{"compound": "RbLaAu2Br6", "space_group": "R3", "method": "r²SCAN", "density ρ [g/cm^3]": 5.520, "average nearest-neighbor distance [Å]": 2.917, "lattice parameter along the a axis [Å]": 7.473, "c [Å]": 20.48, "average of the 6 shortest interatomic distances from the Au site [Å]": 2.889}
{"compound": "KH3N3C3O3Cl", "space_group": "R3m", "method": "r²SCAN", "density ρ [g/cm^3]": 1.508, "average nearest-neighbor distance [Å]": 1.316, "lattice parameter along the a axis [Å]": 8.235, "c [Å]": 11.45, "average of the 3 shortest interatomic distances from the K site [Å]": 2.546}
{"compound": "Ni2CuAl", "space_group": "P4/mmm", "method": "r²SCAN", "density ρ [g/cm^3]": 7.697, "average nearest-neighbor distance [Å]": 2.477, "lattice parameter along the a axis [Å]": 3.673, "c [Å]": 3.325, "average of the 12 shortest interatomic distances from the Ni site [Å]": 2.517}
{"compound": "TiCoRhCu", "space_group": "F-43m", "method": "r²SCAN", "density ρ [g/cm^3]": 8.800, "average nearest-neighbor distance [Å]": 2.558, "lattice parameter along the a axis [Å]": 5.908, "average of the 8 shortest interatomic distances from the Rh site [Å]": 2.558}